First-principles data

We ran HSE06 on r²SCAN geometries on an O atom (bonded to 1 In and 2 Ga at 1.84 to 2.32 Å) in underdense amorphous InGaZnO4 of density 4.75 g/cm³ (defect-free, melt-quenched sample 4) (remark: such values missed their lab check; a learned potential made the glass) and found that its ¹⁷O quadrupole coupling constant (C_Q) is 4.35 MHz.